the reaction Cu(P(CH3)3)* → Cu* + P(CH3)3* on Cu(111); optB88-vdW//rev-vdW-DF2 (remark: the same calculation in rev-vdW-DF2 missed its lab check); Ea from the adsorbed reactant 0.71 eV
the reaction AlH3(N(CH3)3)* → AlH3* + N(CH3)3* on Ir(111) precovered with 11.6 Al per nm², 1.03 nm² cell; optB88-vdW//rev-vdW-DF2 (remark: the same calculation in rev-vdW-DF2 missed its lab check on clean surfaces' barriers; the surface itself rearranges; an adsorbed state may be short-lived; the barrier may be too high, as the path starts above the reactants' lowest state; the saddle has no imaginary mode on a rigid slab; the search may have missed a lower arrangement of the layer); Ea from the adsorbed reactant 0.46 eV
reaction RuCp2* → Ru(cyclo[CCHCHCHCH])(Cp)* + H* on Ru(0001) precovered with 5.0 O per nm², A = 1.59 nm²; RPBE//rev-vdW-DF2 (remark: the reactant is unbound in this method, so this means little); Ea from the adsorbed reactant 0.60 eV
the reaction AlH2(N(CH3)3)* → AlH(N(CH3)3)* + H* on Al-terminated Al3Ta(110); r²SCAN+rVV10//rev-vdW-DF2 (remark: the same calculation in rev-vdW-DF2 missed its lab check; the saddle is mainly another motion than the bond's breaking; the top lies below the separated reactants or products); Ea from the adsorbed reactant 0.55 eV
the reaction Ta(CH2)(CH3)* → Ta(CH3)* + CH2* on Si-terminated TaSi2(10-12); r²SCAN+rVV10//rev-vdW-DF2 (remark: the same calculation in rev-vdW-DF2 missed its lab check); Ea from the adsorbed reactant 1.16 eV
the reaction CCHCHCCHC(C)O* → CCHCHCCHCO* + C* on Rh(211); optB88-vdW//rev-vdW-DF2 (remark: the same calculation in rev-vdW-DF2 missed its lab check); Ea from the adsorbed reactant 0.75 eV
the reaction CH3C(C)CH2* → CH3C(C)CH* + H* on Mo(110); r²SCAN+rVV10//rev-vdW-DF2 (remark: the same calculation in rev-vdW-DF2 missed its lab check); Ea from the adsorbed reactant 0.46 eV
HCO(a) → CO(a) + H(a) on the Si-terminated (110) face of Mo3Si; optB88-vdW//rev-vdW-DF2 (remark: the same calculation in rev-vdW-DF2 missed its lab check; the saddle is mainly another motion than the bond's breaking); Ea from the adsorbed reactant 0.48 eV
SiH3Br* → SiH2Br* + H* on the Si-terminated tetragonal MoSi2(112) surface; rev-vdW-DF2 (remark: this method missed its lab check); Ea from the adsorbed reactant 0.42 eV; apparent activation energy relative to the gas-phase reactant 0.02 eV
the reaction AlH3F* → AlH3* + F* on Al-terminated Al3Ti(110); RPBE//rev-vdW-DF2; Ea from the adsorbed reactant 0.28 eV
elementary step *C2H4 → *CH2CH + *H on the Si/Ti-terminated (131) facet of TiSi2 (C54 structure, a < b < c); RPBE//rev-vdW-DF2 (remark: the barrier may be too low, as DFT didn't follow the whole path); Ea from the adsorbed reactant 0.94 eV; apparent activation energy relative to the gas-phase reactant 0.29 eV
reaction Al(CH3CH(CH2)CH3)2(Cp)* → Al(CH3CH(CH2)CH3)(Cp)* + CH3CH(CH2)CH3* on Al-terminated θ-CuAl2(001); optB88-vdW//rev-vdW-DF2 (remark: the same calculation in rev-vdW-DF2 missed its lab check); Ea from the adsorbed reactant 0.29 eV; apparent activation energy relative to the gas-phase reactant -1.13 eV